Computed values

crystal, symmetry, system, functional, density of states within about 0.4 eV of the Fermi level [states/eV per atom]
Bi2O2Te, "I4/mmm, #139", "neutral Te_Bi, 25 atoms/cell", r2SCAN, 0.122